{"formula": "cubic cadmium telluride", "case": "Ru substituting for Cd (Ru_Cd), net spin moment: 4 μB for charge 0, 3 μB for charge -1", "xc": "HSE06", "remark": "such values missed their lab check", "PL band width W(0 K) for electron capture by the 0 state [eV]": 0.11, "PL FWHM (0 K, hole capture, initial charge -1) [eV]": 0.10}
{"formula": "c-BN", "case": "copper-on-boron substitution, total spin moment of 1 μB in the -1 charge state and 0 μB in the -2 charge state", "xc": "DD-r²SCAN", "remark": "such values missed their lab check", "PL band width W(0 K) for electron capture by the -1 state [eV]": 0.57, "PL FWHM (0 K, hole capture, initial charge -2) [eV]": 0.57}
{"formula": "zinc blende gallium phosphide", "sg": "F-43m, no. 216", "case": "Ni substituting for Ga (Ni_Ga), net spin moment: 3 μB for charge 0, 2 μB for charge -1", "xc": "r2SCAN", "remark": "such values missed their lab check", "PL band width W(0 K) for electron capture by the 0 state [eV]": 0.14, "PL FWHM (0 K, hole capture, initial charge -1) [eV]": 0.13}
{"formula": "diamond cubic silicon", "case": "Ge–Pt complex (Ge_Si–Pt_Si), net spin moment: 1 μB for charge +1, 0 μB for charge 0", "xc": "HISS", "remark": "the spin is unsure; the pair isn't bound at some charges; such values missed their lab check", "PL FWHM (0 K, hole capture, initial charge 0) [eV]": 0.12}
{"formula": "ordered Hf0.5Zr0.5O2", "sg": "Pc, no. 7", "case": "W–H complex (W_Hf–H_i), net magnetization 2 μB (q = +1), 1 μB (q = 0), metastable geometry for q = 0", "xc": "HISS", "remark": "the host also self-traps holes; such values missed their lab check", "PL FWHM (0 K, hole capture, initial charge 0) [eV]": 0.53}
{"formula": "InGaZnO4", "sg": "P2/m", "case": "F on O's site next to W on In's site, with its cations ordered, on the In site with 6 O neighbours at a mean 2.19 Å and the O site with 1 Ga + 3 In neighbours at a mean 2.15 Å, net spin 1 μB at charge +3 and 2 μB at charge +2", "xc": "HISS", "remark": "the pair isn't bound at some charges; such values missed their lab check", "PL FWHM (0 K, hole capture, initial charge +2) [eV]": 0.41}
{"formula": "zinc blende Si0.5Ge0.5", "sg": "F-43m, no. 216", "case": "Au substituting for Si (Au_Si), ordered alloy, total magnetic moment 2 μB for q = +1 and 1 μB for q = 0", "xc": "HSE06", "remark": "the spin is unsure; a lower electronic state was found; such values missed their lab check", "PL band width W(0 K) for electron capture by the +1 state [eV]": 0.09}
{"formula": "monoclinic ZrO2", "sg": "P21/c", "case": "Pt on Zr's site, net spin 1 μB at charge -1 and 0 μB at charge -2, in a metastable form at charge -2", "xc": "HSE06", "remark": "one charge is never the lowest (negative U); the host also self-traps holes; such values missed their lab check", "PL FWHM (0 K, hole capture, initial charge -2) [eV]": 0.53}
{"formula": "zinc blende ZnS", "sg": "F-43m, no. 216", "case": "S on the Zn site (S_Zn), net spin moment: 0 μB for charge +2, 1 μB for charge +1", "xc": "HISS", "remark": "the spin is unsure; a lower electronic state was found; such values missed their lab check", "PL band width W(0 K) for electron capture by the +2 state [eV]": 0.31}
{"formula": "zircon-type hafnium silicate", "case": "vanadium substituting for Hf, net spin moment: 2 μB for charge -1, 3 μB for charge -2", "xc": "r2SCAN", "remark": "such values missed their lab check", "PL FWHM (0 K, hole capture, initial charge -2) [eV]": 0.53}
{"formula": "monoclinic HfO2", "sg": "P21/c", "case": "Si on Hf's site next to W on Hf's site, net spin 2 μB at charge -2 and 1 μB at charge -3, in a metastable form at charge -2", "xc": "HISS", "remark": "the pair isn't bound at some charges; the host also self-traps holes; such values missed their lab check", "PL FWHM (0 K, hole capture, initial charge -3) [eV]": 0.53}
{"formula": "α-quartz silica", "case": "C–vacancy complex (C_Si–Va_O), net spin moment: 1 μB for charge -1, 0 μB for charge -2", "xc": "r2SCAN", "remark": "it has rearranged away from the named sites; one charge would lose its carrier to a band; such values missed their lab check", "PL FWHM (0 K, hole capture, initial charge -2) [eV]": 0.62}
{"formula": "zinc blende gallium arsenide", "case": "interstitial Pt (Pt_i), net spin moment: 1 μB for charge +1, 0 μB for charge 0", "xc": "HISS", "remark": "such values missed their lab check", "PL band width W(0 K) for electron capture by the +1 state [eV]": 0.14, "PL FWHM (0 K, hole capture, initial charge 0) [eV]": 0.09}
{"formula": "beta-Ga2O3", "sg": "C2/m", "case": "Zr on Ga's site next to a vacancy of Ga, on the Ga site with 4 O neighbours at a mean 1.84 Å and the Ga site with 6 O neighbours at a mean 2.00 Å, net spin 1 μB at charge -1 and 0 μB at charge -2, in a metastable form at charge -1 and -2", "xc": "HISS", "remark": "one charge is never the lowest (negative U); such values missed their lab check", "PL band width W(0 K) for electron capture by the -1 state [eV]": 0.60}
{"formula": "wurtzite gallium nitride", "sg": "P6_3mc, no. 186", "case": "Mg–vacancy complex (Mg_Ga–Va_Ga), net spin moment: 1 μB for charge +1, 0 μB for charge 0", "xc": "HISS", "remark": "such values missed their lab check", "PL band width W(0 K) for electron capture by the +1 state [eV]": 0.45, "PL FWHM (0 K, hole capture, initial charge 0) [eV]": 0.43}
{"formula": "diamond (carbon)", "case": "substitutional O (O_C), net spin moment: 1 μB for charge +1, 0 μB for charge 0", "xc": "DD-r²SCAN", "remark": "the spin is unsure; may be a broken-symmetry spin state; such values missed their lab check", "PL FWHM (0 K, hole capture, initial charge 0) [eV]": 0.18}